Cd2BaCTe [P3m1, no. 156], (11-20)-oriented surface, 4.4 Å thick layer; PBEsol (remark: doubtful: it includes the strain energy of another functional's geometry); surface energy 0.45 J/m²
PbBaSSe [R3m, no. 160], (11-20)-oriented surface, 9.0 Å thick layer; rSCAN (remark: doubtful: it includes the strain energy of another functional's geometry); surface energy 0.43 J/m²